r²SCAN predicts that a (10-11) slab of Sc2Fe3Si (space group P63/mmc, #194) has a work function φ of 3.30 eV.
r²SCAN predicts that a (001) slab of Ca8Mg8SbO4(AsO4)7F8 (space group C2, #5) (remark: may be polar) has a surface energy σ of 1.16 J/m².